Calculated properties

Within r²SCAN, the (11-28)[1-100] symmetric tilt grain boundary in hcp Zr (remark: not checked against measurements) is found to have a bulk W_sep on the GB planes of 3.79 J m-2.
Within LDA, wurtzite AlN co-doped with Ca (25% of cation sites) and Si (25% of cation sites) (zero stress, one Al24Ca12Si12N48 special quasirandom structure (SQS)) (remark: the same calculation in r2SCAN+rVV10 missed its lab check) is found to have an ε∞ perpendicular to c of 4.97 and a high-frequency dielectric constant parallel to the c axis of 5.03.